Simulation summary

GaRbSbH [P3m1], (11-20) slab, 8.7 Å film
functional: r2SCAN+D4
ionisation energy: 4.23 eV

RuNiLaBaO6 [I-4], gallium incorporated on the ruthenium sublattice, 1 in 4
functional: HSE06
calculated E_LUMO − E_HOMO: 1.039 eV
total magnetic moment per cell: 15 μB
max. atomic spin moment m_s: 1.838 μB

Zn2La13 [P-1], neutral vacancy on the zinc sublattice, 30-atom cell
functional: r²SCAN
mean radial shift ⟨Δr⟩ of the defect's first neighbours (negative if inward): -0.099 angstrom
maximum host-atom displacement Δr_max: 0.414 angstrom

Mg3Y2Co2 [P2/m]
functional: HSE06
calculated bandgap energy: 0.00 eV

VMnCsCl6 [P312], (11-20) slab, 9.5 Å film
functional: WC
remark: doubtful: the gap is so narrow that the bands may be crossed or inverted
calculated bandgap energy: 0.03 eV

RhKSe2 [P-3m1], (11-20) slab, 9.6 Å film
functional: r²SCAN
surface energy γ: 0.70 J/m2

Zn2AuY4Mg [R-3m], neutral yttrium antisite on the magnesium site, 32-atom cell
functional: vdW-DF2
density of electronic states g(E) within roughly 0.4 eV on either side of the Fermi level: 0.973 states/eV per atom

Ni2PtSi3 [R3m], neutral vacancy on the platinum sublattice, 24-atom cell, from the pure elements
functional: HSE06
remark: doubtful: it includes the strain energy of another functional's geometry
formation enthalpy: 1.96 eV

TlGaS2 [I222]
functional: r²SCAN
average bond length from Ga to its 4 closest atoms: 2.724 angstrom

Pd2Pt3 [I4/mmm]
functional: EAM (force field)
elastic stiffness constant C44: 81.87 GPa
Poisson's ratio (Voigt–Reuss–Hill average): 0.391
aggregate compressional wave velocity V_P: 4.460 km s⁻¹
transverse sound velocity v_t of the polycrystalline aggregate: 1.887 km s⁻¹
θ_D from elastic constants: 258.5 K

Ti4SiBi2 [I4/mcm], (101) surface, 4.4 Å film
functional: GGA-PBEsol
vacuum work function: 4.29 eV

ordered Al0.5Ga0.5O [Imm2]
functional: HSE06
remark: doubtful: the cell and its end members may not have kept one structure
enthalpy of mixing ΔH_mix from the Immm end members GaO and AlO: -48.61 meV atom⁻¹

Al16Ir7Ti6 [Fm-3m], indium incorporated on the iridium sublattice (site 2 of 2), 1 in 7
functional: HISS
density of electronic states g(E) within roughly 0.4 eV on either side of the Fermi level: 0.185 states/eV per atom

Ag2SiAs2 [I-42d]
functional: HSE06
lattice constant a: 6.817 angstrom
c lattice constant: 8.909 angstrom
theoretical density: 6.316 g/cm3
avg. NN distance r_NN: 2.460 angstrom
shortest nearest-neighbor distance: 2.355 angstrom

Mo3TaW5 [Imm2]
functional: r²SCAN
density of electronic states g(E) within roughly 0.4 eV on either side of the Fermi level: 0.421 states/eV per atom
enthalpy of mixing ΔH_mix from the I4/mmm end members W5Mo4 and W5Ta4: -40.08 meV atom⁻¹

Co5MoTi6 [Immm], hafnium incorporated on the titanium sublattice (8-fold site), 1 in 12
functional: GGA-PBEsol
density of electronic states g(E) within roughly 0.4 eV on either side of the Fermi level: 0.891 states/eV per atom
spin polarization near the Fermi level: 11.32 %
total magnetic moment per cell: 4.017 μB
max. atomic spin moment m_s: 0.618 μB

Mn3Si4 [I4/mmm]
functional: GGA-PBEsol
density of electronic states g(E) within roughly 0.2 eV on either side of the Fermi level: 0.639 states/eV per atom
Voigt–Reuss–Hill shear modulus: 107.4 GPa
Hill Young's modulus E_H: 278.6 GPa
elastic stiffness constant C11: 371.0 GPa
elastic stiffness constant C12: 161.1 GPa
elastic stiffness constant C13: 141.4 GPa

Cd2HgS3 [P3m1]
functional: PET-OMAD-S (machine-learned potential)
E_form: -0.48 eV/atom

Mo3Nb2Ta [Amm2], (010) slab, 8.0 Å film
functional: WC
remark: doubtful: it includes the strain energy of another functional's geometry
surface energy γ: 3.40 J/m2

Ag2CuFr3Sb2 [C2/m]
functional: HSE06
remark: doubtful: the cell and its end members may not have kept one structure
enthalpy of mixing ΔH_mix from the R-3m end members Fr3Ag3Sb2 and Fr3Cu3Sb2: 0.206 meV atom⁻¹

InSiTe3 [P-31m], Li substituting for Te, 1 in 18
functional: HSE06
calculated widest band gap in the vicinity of the Fermi level: 0.627 eV
calculated E_LUMO − E_HOMO: 0.000 eV

ordered CaCuP0.5As0.5 [P-6m2], (11-20) slab, 6.1 Å film
functional: r²SCAN
surface energy γ: 1.20 J/m2

NbCa3N3 [Cmcm], oxygen incorporated on the nitrogen sublattice (6-fold site), 1 in 12
functional: HSE06
remark: doubtful: the k-mesh, or the interpolation on it, may be too coarse
calculated widest band gap in the vicinity of the Fermi level: 0.700 eV

VNa2KO4 [I-42m], (100) slab, 8.6 Å film
functional: r2SCAN+rVV10
electron affinity χ: 2.64 eV

CuBa [R-3m], (11-20) slab, 6.6 Å film
functional: HSE06
remark: doubtful: it includes the strain energy of another functional's geometry
surface energy γ: 0.47 J/m2

Al5W [P6_322], mercury incorporated on the aluminum sublattice (site 1 of 3), 1 in 30
functional: MS2
density of electronic states g(E) within roughly 0.4 eV on either side of the Fermi level: 0.203 states/eV per atom

Si20C19Br [P3m1]
functional: r²SCAN
lattice constant a: 6.230 angstrom
c lattice constant: 12.79 angstrom

Co3Ti2Mg [P4/mmm]
functional: GGA-PBEsol
net magnetic moment μ: 0.10 μ_B/atom

Sn2Ir3Sc2 [R3m], neutral vacancy on the iridium sublattice (site 3 of 3), 28-atom cell, from the pure elements
functional: r²SCAN
formation enthalpy: 0.89 eV

TaTlSe3 [Pnma], (010) slab, 7.2 Å film
functional: HSE06
calculated bandgap energy: 2.36 eV

Hf2Ag3CuP4 [Cm]
functional: r²SCAN
density of electronic states g(E) within roughly 0.4 eV on either side of the Fermi level: 0.117 states/eV per atom

CuCaBN [P4/nmm]
functional: GGA-PBEsol
density of electronic states g(E) within roughly 0.4 eV on either side of the Fermi level: 0.259 states/eV per atom